Computed values

LiBaCoF6 in P21/c; r2SCAN+U; ⟨V_Bader⟩(Li): 3.0 Å3; ⟨V_Bader⟩(Ba): 23.1 Å3; ⟨V_Bader⟩(Co): 7.2 Å3; ⟨V_Bader⟩(F): 14.1 Å3
CaTiWO₆ in P3̄1c; r2SCAN meta-GGA; average Bader charge of Ca: 1.68 e; average Bader charge of Ti: 2.34 e; average Bader charge of W: 3.15 e; average Bader charge of O: -1.20 e
RbGdHgTe₃ in Cmcm; r2SCAN+rVV10; average gadolinium spin moment with its induced spin polarisation included: 7 Bohr magnetons
Cs₂LiAlH₆ in P3̄m1; r2SCAN meta-GGA; volume: 16.2 A^3/atom
C₁₀H₁₈MgN₁₂O₆ in P1̄; r2SCAN+rVV10; C 2p electron count per atom (filled states): 2.7; centre of gravity of the occupied C 2p states with respect to the top of the valence band: -5.31 eV; O 2p electron count per atom (filled states): 5.1; centre of gravity of the occupied O 2p states with respect to the top of the valence band: -3.54 eV; N 2p electron count per atom (filled states): 3.4; centre of gravity of the occupied N 2p states with respect to the top of the valence band: -3.68 eV
SrPd₆Sn₄ in P6̄m2; r2SCAN meta-GGA; ρλ along the worst axis: 26.0 ×10⁻¹⁶ Ω m²
C4H10N2O in P21/c; r2SCAN+rVV10; C 2p electron count per atom (filled states): 2.8; centre of gravity of the occupied C 2p states with respect to the top of the valence band: -4.51 eV; H 1s electron count per atom (filled states): 0.7; centre of gravity of the occupied H 1s states with respect to the top of the valence band: -5.37 eV; O 2p electron count per atom (filled states): 4.8; centre of gravity of the occupied O 2p states with respect to the top of the valence band: -2.55 eV
KSrPS₄ in Pnma; r2SCAN+rVV10; n-type DOS effective mass: 2.5 m0; electron effective density of states (Nc) at 300 K: 9.9e+19 per cm³; energy separation to the next conduction band: 0.00 eV; hole effective mass: 1.3 m0; hole DOS mass mdh: 3.0 m0; 300 K effective density of valence-band states NV: 1.3e+20 per cm³